| formula | space group | method | result |
|---|---|---|---|
| SrNi5Ge3 | Cmcm | DFT-r2SCAN | imaginary part of the dielectric constant due to interband transitions at 0.5 eV 71; imaginary part of the dielectric constant due to interband transitions at 0.75 eV 47; imaginary part of the dielectric constant due to interband transitions at 1 eV 42; imaginary part of the dielectric constant due to interband transitions at 1.25 eV 32; imaginary part of the dielectric constant due to interband transitions at 1.5 eV 25; imaginary part of the dielectric constant due to interband transitions at 2 eV 16 |
| orthorhombic Au₄YSi₂ | Cmmm | DFT-r2SCAN | imaginary part of the dielectric constant due to interband transitions at 3 eV 13; imaginary part of the dielectric constant due to interband transitions at 5 eV 5.9 |
| orthorhombic Bi₄Au₂Sr | Cmmm | r2SCAN+rVV10 | imaginary part of the dielectric constant due to interband transitions at 0.5 eV 105; imaginary part of the dielectric constant due to interband transitions at 0.75 eV 59; imaginary part of the dielectric constant due to interband transitions at 1 eV 45; imaginary part of the dielectric constant due to interband transitions at 1.25 eV 38; imaginary part of the dielectric constant due to interband transitions at 1.5 eV 25; imaginary part of the dielectric constant due to interband transitions at 2 eV 12 |
| monoclinic Sn₄PdAs₂ | C2/m | r2SCAN+rVV10 | imaginary part of the dielectric constant due to interband transitions at 0.5 eV 24; imaginary part of the dielectric constant due to interband transitions at 0.75 eV 20; imaginary part of the dielectric constant due to interband transitions at 1 eV 17; imaginary part of the dielectric constant due to interband transitions at 1.25 eV 17; imaginary part of the dielectric constant due to interband transitions at 1.5 eV 21; imaginary part of the dielectric constant due to interband transitions at 2 eV 23 |
| orthorhombic Cu₂Rh₂La₃Ge₂Si₂ | Immm | DFT-r2SCAN | imaginary part of the dielectric constant due to interband transitions at 0.5 eV 47; imaginary part of the dielectric constant due to interband transitions at 0.75 eV 28; imaginary part of the dielectric constant due to interband transitions at 1 eV 30; imaginary part of the dielectric constant due to interband transitions at 1.25 eV 20; imaginary part of the dielectric constant due to interband transitions at 1.5 eV 18; imaginary part of the dielectric constant due to interband transitions at 2 eV 14 |
| cubic AuHf₃ | Pm3̄n | DFT-r2SCAN | imaginary part of the dielectric constant due to interband transitions at 3 eV 11; imaginary part of the dielectric constant due to interband transitions at 5 eV 5.7 |
| orthorhombic Al₅Au₂Sr | Immm | DFT-r2SCAN | imaginary part of the dielectric constant due to interband transitions at 0.5 eV 23; imaginary part of the dielectric constant due to interband transitions at 0.75 eV 19; imaginary part of the dielectric constant due to interband transitions at 1 eV 19; imaginary part of the dielectric constant due to interband transitions at 1.25 eV 20; imaginary part of the dielectric constant due to interband transitions at 1.5 eV 27; imaginary part of the dielectric constant due to interband transitions at 2 eV 26 |
| hexagonal Ni₃C | P6₃22 | DFT-r2SCAN | imaginary part of the dielectric constant due to interband transitions at 0.5 eV 78; imaginary part of the dielectric constant due to interband transitions at 0.75 eV 39; imaginary part of the dielectric constant due to interband transitions at 1 eV 31; imaginary part of the dielectric constant due to interband transitions at 1.25 eV 26; imaginary part of the dielectric constant due to interband transitions at 1.5 eV 18; imaginary part of the dielectric constant due to interband transitions at 2 eV 12 |
| tetragonal Zn₂HfSc₃ | P4/mmm | DFT-r2SCAN | imaginary part of the dielectric constant due to interband transitions at 0.5 eV 61; imaginary part of the dielectric constant due to interband transitions at 0.75 eV 30; imaginary part of the dielectric constant due to interband transitions at 1 eV 24; imaginary part of the dielectric constant due to interband transitions at 1.25 eV 21; imaginary part of the dielectric constant due to interband transitions at 1.5 eV 18; imaginary part of the dielectric constant due to interband transitions at 2 eV 14 |
| monoclinic In₄AgMg₃ | C2/m | DFT-r2SCAN | imaginary part of the dielectric constant due to interband transitions at 0.5 eV 138; imaginary part of the dielectric constant due to interband transitions at 0.75 eV 87; imaginary part of the dielectric constant due to interband transitions at 1 eV 56; imaginary part of the dielectric constant due to interband transitions at 1.25 eV 38; imaginary part of the dielectric constant due to interband transitions at 1.5 eV 34; imaginary part of the dielectric constant due to interband transitions at 2 eV 17 |
| rhombohedral GaCu₂Ba₂ | R3̄m | r2SCAN+rVV10 | imaginary part of the dielectric constant due to interband transitions at 3 eV 5.9; imaginary part of the dielectric constant due to interband transitions at 5 eV 3.7 |
| tetragonal Sn₄GaMg₅ | P4/mmm | DFT-r2SCAN | imaginary part of the dielectric constant due to interband transitions at 0.5 eV 80; imaginary part of the dielectric constant due to interband transitions at 0.75 eV 41; imaginary part of the dielectric constant due to interband transitions at 1 eV 13; imaginary part of the dielectric constant due to interband transitions at 1.25 eV 6.0; imaginary part of the dielectric constant due to interband transitions at 1.5 eV 3.6; imaginary part of the dielectric constant due to interband transitions at 2 eV 24 |
| Nb3Se3S | P63/m | DFT-r2SCAN | imaginary part of the dielectric constant due to interband transitions at 3 eV 8.5; imaginary part of the dielectric constant due to interband transitions at 5 eV 9.9 |
| orthorhombic RuLa₂Ge₃ | Fmmm | DFT-r2SCAN | imaginary part of the dielectric constant due to interband transitions at 3 eV 14; imaginary part of the dielectric constant due to interband transitions at 5 eV 9.5 |
| orthorhombic Ga₆Mg₂Ba | Immm | DFT-r2SCAN | imaginary part of the dielectric constant due to interband transitions at 3 eV 18; imaginary part of the dielectric constant due to interband transitions at 5 eV 4.9 |
| trigonal RuPtSrO₆ | P312 | DFT-r2SCAN | imaginary part of the dielectric constant due to interband transitions at 3 eV 2.4; imaginary part of the dielectric constant due to interband transitions at 5 eV 4.3 |